* triclinic C5H18B9N (P-1, #2): r²SCAN+rVV10 shifted to the HSE06 gap principal refractive index at 589 nm (47° from a) 1.72, principal refractive index at 589 nm (axis inclined 32° to c) 1.88, n(589 nm) at 28° from the b axis 1.99
* monoclinic InV2O6 (C2, #5): r²SCAN+U shifted to the HSE06 gap principal refractive index at 589 nm (axis inclined 23° to c) 2.64, principal refractive index at 589 nm (24° from a) 3.09, n (E ∥ b, λ = 589 nm) 3.27
* K6AlP3 (P21/m): r²SCAN+rVV10 shifted to the HSE06 gap n (E ∥ b, λ = 589 nm) 2.48, principal refractive index at 589 nm (axis inclined 4° to c) 2.86, refractive index (589 nm, nearly ⊥ bc plane) 3.09
* Ca2MoN3 (P-1): r²SCAN shifted to the HSE06 gap principal refractive index at 589 nm (23° from a) 2.74, n(589 nm) at 51° from the b axis 2.82, refractive index at 589 nm nearly normal to the ab plane 3.04
* triclinic C2H3KN8O2 (P-1, #2): r²SCAN+rVV10 shifted to the HSE06 gap n(589 nm) at 26° from the b axis 1.47, principal refractive index at 589 nm (41° from a) 1.89, principal refractive index at 589 nm (axis inclined 8° to c) 2.17
* monoclinic Rb2MnNp2S6 (C2/m, #12): r²SCAN+rVV10 shifted to the HSE06 gap n(589 nm, E ⊥ ab) 2.15, n(589 nm) at 34° from the b axis 2.59, principal refractive index at 589 nm (34° from a) 2.79
* orthorhombic Rb2Cd5As4 (Cmcm, #63): r²SCAN+rVV10 shifted to the HSE06 gap refractive index n along [100] at λ = 589 nm 3.87, n (E ∥ b, λ = 589 nm) 4.01, refractive index at 589 nm for light polarized along c 3.74
* trigonal In3SBr7 (P3m1, #156): r²SCAN+rVV10 shifted to the HSE06 gap refractive index at 589 nm (E ⊥ c) 2.19, refractive index at 589 nm for light polarized along c 2.15
* BiCdO3 (R3): r²SCAN shifted to the HSE06 gap refractive index at 589 nm (E ⊥ c) 2.87, refractive index at 589 nm for light polarized along c 2.53
* trigonal MgGeWO6 (P-31c, #163): r²SCAN shifted to the HSE06 gap refractive index at 589 nm (E ⊥ c) 2.24, refractive index at 589 nm for light polarized along c 2.06
* trigonal SrMgOsO6 (P312, #149): r²SCAN shifted to the HSE06 gap refractive index at 589 nm (E ⊥ c) 2.62, refractive index at 589 nm for light polarized along c 2.61
* Lu4Al2O9 (P21/c): r²SCAN shifted to the HSE06 gap principal refractive index at 589 nm (axis inclined 7° to c) 1.85, n (E ∥ b, λ = 589 nm) 1.86, refractive index (589 nm, nearly ⊥ bc plane) 1.87
* monoclinic Sr2Sc2O5 (C2/m, #12): r²SCAN shifted to the HSE06 gap n (E ∥ b, λ = 589 nm) 1.91, principal refractive index at 589 nm (55° from a) 1.91, principal refractive index at 589 nm (axis inclined 31° to c) 1.98
* triclinic SrRuF6 (P-1, #2): r²SCAN shifted to the HSE06 gap n(589 nm) at 38° from the b axis 1.66, principal refractive index at 589 nm (axis inclined 19° to c) 1.70, principal refractive index at 589 nm (54° from a) 1.74
* hexagonal Ba3OsN3 (P63/m, #176): r²SCAN shifted to the HSE06 gap refractive index at 589 nm (E ⊥ c) 2.24, refractive index at 589 nm for light polarized along c 2.13
* monoclinic Lu3IrO7 (P21/m, #11): r²SCAN shifted to the HSE06 gap n (E ∥ b, λ = 589 nm) 2.19, principal refractive index at 589 nm (axis inclined 10° to c) 2.50, refractive index (589 nm, nearly ⊥ bc plane) 3.03